DFT results

When La4CuO7 [C2/m] (at 300 K) is calculated with r²SCAN, the median free path (heat carriers) is 25 nm, the median speed (heat carriers) is 2.9 km/s and the median lifetime (heat carriers) is 8.8 ps.

When rhombohedral TlGdSe2 [R-3m] (at T = 300 K) is calculated with r2SCAN+rVV10, the median free path (heat carriers) is 7.9 nm, the median speed (heat carriers) is 1.5 km/s and the median lifetime (heat carriers) is 6.5 ps.

When Li4As2O7 [P-1] (at 300 K) is calculated with r²SCAN, the median free path (heat carriers) is 53 nm, the median speed (heat carriers) is 2.8 km/s and the median lifetime (heat carriers) is 16 ps.

We ran r2SCAN+U on monoclinic MnAlO(PO4) [P2_1/c] (at T = 600 K) and found that its median free path (heat carriers) is 19 nm, its median speed (heat carriers) is 3.1 km/s and its median lifetime (heat carriers) is 5.3 ps.

We ran r2SCAN+rVV10 on monoclinic Ba2TiSe4 [P2_1/m] (at T = 600 K) and found that its median free path (heat carriers) is 6.9 nm, its median speed (heat carriers) is 1.8 km/s and its median lifetime (heat carriers) is 3.4 ps.

When CdGaSbS [R3m] (at 300 K) is calculated with r2SCAN+rVV10, the median free path (heat carriers) is 130 nm, the median speed (heat carriers) is 2.1 km/s and the median lifetime (heat carriers) is 63 ps.

When K3Ba2US6 [C2/m] (at 300 K) is calculated with r2SCAN+rVV10, the median free path (heat carriers) is 23 nm, the median speed (heat carriers) is 2.0 km/s and the median lifetime (heat carriers) is 11 ps.

We ran r2SCAN+rVV10 on trigonal In2VTe4 [P-3m1] (at T = 300 K) and found that its median free path (heat carriers) is 56 nm, its median speed (heat carriers) is 1.6 km/s and its median lifetime (heat carriers) is 36 ps.

We ran r²SCAN on AgCr2S4 [Fd-3m] (at 600 K) and found that its median free path (heat carriers) is 30 nm, its median speed (heat carriers) is 2.2 km/s and its median lifetime (heat carriers) is 12 ps.

When orthorhombic Mg2(BO3)F [Pnma] (at T = 600 K) is calculated with r²SCAN, the median free path (heat carriers) is 7.2 nm, the median speed (heat carriers) is 3.9 km/s and the median lifetime (heat carriers) is 1.7 ps.

We ran r2SCAN+rVV10 on BaSr2S3 [Immm] (at 600 K) and found that its median free path (heat carriers) is 22 nm, its median speed (heat carriers) is 2.4 km/s and its median lifetime (heat carriers) is 7.9 ps.

We ran r²SCAN on hexagonal Ba3(BO3)As [P6_3/mmc] (at T = 300 K) and found that its median free path (heat carriers) is 20 nm, its median speed (heat carriers) is 2.1 km/s and its median lifetime (heat carriers) is 9.8 ps.

We ran r2SCAN+rVV10 on tetragonal Ga2Se5 [I4/m] (at T = 300 K) and found that its median free path (heat carriers) is 53 nm, its median speed (heat carriers) is 2.0 km/s and its median lifetime (heat carriers) is 23 ps.

We ran r2SCAN+U on monoclinic Mg5NiO6 [C2/m] (at T = 600 K) and found that its median free path (heat carriers) is 35 nm, its median speed (heat carriers) is 5.4 km/s and its median lifetime (heat carriers) is 5.2 ps.

When Ba2Ca2Cu3HgO8 [P4/mmm] (at 300 K) is calculated with r²SCAN, the median free path (heat carriers) is 7.3 nm, the median speed (heat carriers) is 2.4 km/s and the median lifetime (heat carriers) is 2.9 ps.

When monoclinic RbTaCl6 [C2/c] (at T = 300 K) is calculated with r2SCAN+rVV10, the median free path (heat carriers) is 5.5 nm, the median speed (heat carriers) is 1.4 km/s and the median lifetime (heat carriers) is 3.7 ps.